the gas-phase dissociative ionization e⁻ + Ti(NH2)3(NMe2) → Ti(NH2)2(NMe2) + NH2⁺ + 2 e⁻ was studied in B2GP-PLYP-D3(BJ)//ωB97X-D3(BJ) (remark: not checked against measurements), where its thermochemical onset at 0 K equals 14.89 eV.